DFT results

[DFT-HSE06] Na2TiTeO6 (space group R3), -0.8% biaxial strain in the (0001) plane (remark: without LO-TO splitting): highest optical phonon frequency at Γ = 731 1/cm